DFT results

Compound; Symmetry; Case; Theory; Remark; Result
low-density a-InGaZnO₄ model with ρ = 5.53 g·cm⁻³; -; "Zn atom (bonded to 5 O; 3.93 Å from the defect) at interstitial H (charge +1; as a hydroxyl; nearest metals Zn at 2.3 Å, Ga at 2.5 Å, In at 2.6 Å, Zn at 2.8 Å and In at 2.9 Å)"; HSE06 on r2SCAN geometries; "such values missed their lab check; a learned potential made the glass"; quadrupole coupling C_Q of ⁶⁷Zn 21.6 MHz
AuGeSc; P6₃mc; r2SCAN lattice parameters and atomic positions; PBEsol + Boltzmann transport with a constant relaxation time; "the same calculation in r2SCAN missed its lab check on Hall coefficients for a constant mean free path; a component's sign depends on the scattering that is assumed"; "ordinary weak-field Hall coefficient at 295 K (negative if electron-like) (field along a) 107 ×10⁻¹⁰ m³/C; ordinary weak-field Hall coefficient at 295 K (negative if electron-like) (field along c) 182 ×10⁻¹⁰ m³/C; ordinary weak-field Hall coefficient at 295 K (negative if electron-like) (averaged over directions) 132 ×10⁻¹⁰ m³/C"
gas-phase dissociative electron attachment e⁻ + BMe(OMe) → BMe + OCH3⁻; -; -; PBE0-D3(BJ)//ωB97X-D3(BJ); not checked against measurements; thermochemical threshold energy at 0 K 3.43 eV
cleavage of hydrogen from surface-bound CH₃CH(CH₃)O, with CH₃C(CH₃)O and H both staying adsorbed, on C54-TiSi₂(111) terminated by silicon; -; -; harmonic transition-state theory on optB88-vdW//rev-vdW-DF2; the same calculation in rev-vdW-DF2 missed its lab check on barriers; "log10 of the forward rate constant in s⁻¹ (200 °C) 0.5; log10 of the forward rate constant in s⁻¹ (300 °C) 2.8; log10 of the forward rate constant in s⁻¹ (400 °C) 4.3; log10 of the backward rate constant in s⁻¹ (300 °C, per site at unit coverages) 6.6"
non-crystalline In–Ga–Zn oxide with [In]:[Ga]:[Zn] = 1:4:1; -; O atom (bonded to 2 Ga and 2 Zn at 1.95 to 2.02 Å), defect-free quenched configuration #2; LAK on r2SCAN geometries; "such values missed their lab check; a learned potential made the glass"; quadrupole coupling C_Q of ¹⁷O 3.01 MHz
gas-phase dissociative ionization e⁻ + ZnCl(iPr-amd) → Zn(iPr-amd)⁺ + Cl + 2 e⁻; -; iPr-amd: N,N'-diisopropylacetamidinato; r2SCAN-D4//ωB97X-D3(BJ); not checked against measurements; thermochemical threshold energy at 0 K 11.11 eV
H-covered 4H-SiC(0001); -; "reaction Al(CH3)3(g) + H* → Al(CH3)2* + CH4(g) (exchange with a surface group; the two bonds swap partners) at a surface Si atom, 0.98 nm² simulation cell"; r2SCAN+rVV10; -; "Bader charge of the reacting Si atom at the transition state 2.04 e; Bader charge of the reacting H atom at the transition state -0.25 e; Bader charge of the reacting Al atom at the transition state 2.32 e; Bader charge of the reacting C atom at the transition state -0.51 e"
tellurium-doped P6₃mc GaN with 1.39% substitution on the nitrogen sublattice (6.1×10²⁰ dopant atoms/cm³); -; neutral dopants in a periodic supercell, undoped r2SCAN lattice parameters; r2SCAN meta-GGA; not checked against measurements; "mean linear lattice strain if the cell were freed 0.567 %; lattice strain along c if the cell were freed 0.649 %; lattice strain perpendicular to c if the cell were freed 0.526 %; linear lattice strain per dopant density 9.29 Å³; computed change in the band gap from the dopants' lattice strain alone -0.118 eV"